Simulation summary

Within r2SCAN+rVV10, CuTe(001) (Pmmn) grown on Cu(111) (Fm-3m), coincidence cell 3 is found to have a work of separation per unit area of 1.02 J m-2, a shortest interatomic distance across the interface of 2.57 angstrom and a work function of CuTe minus that of Cu of -0.363 eV.
BPO<sub>4</sub>(100) (I-4) grown on TiO<sub>2</sub>(110) (P4<sub>2</sub>/mnm) was studied in r2SCAN+rVV10 with HSE06 band edges, where its valence band offset ΔE<sub>v</sub> (positive if lower in TiO<sub>2</sub>) equals -1.16 eV and its conduction band offset ΔE<sub>c</sub> (positive if lower in TiO<sub>2</sub>) equals 5.11 eV.
Within HSE06+SOC, an In<sub>0.1875</sub>Al<sub>0.125</sub>Ga<sub>0.6875</sub>As/GaAs heterostructure on GaAs(001) is found to have a conduction band offset ΔE<sub>c</sub> (positive if lower in In<sub>0.1875</sub>Al<sub>0.125</sub>Ga<sub>0.6875</sub>As) of 0.0557 eV, a valence band offset ΔE<sub>v</sub> (positive if lower in GaAs) of 0.0192 eV, a computed bandgap of In<sub>0.1875</sub>Al<sub>0.125</sub>Ga<sub>0.6875</sub>As of 1.23 eV and a computed bandgap of GaAs of 1.30 eV.
NaLuS<sub>2</sub>(10-14) (R-3m) grown on MoSe<sub>2</sub>(0001) (P6<sub>3</sub>/mmc), coincidence cell 2 was studied in r2SCAN+rVV10 with HSE06 band edges, where its valence band offset ΔE<sub>v</sub> (positive if lower in MoSe<sub>2</sub>) equals -0.404 eV and its conduction band offset ΔE<sub>c</sub> (positive if lower in MoSe<sub>2</sub>) equals 1.44 eV.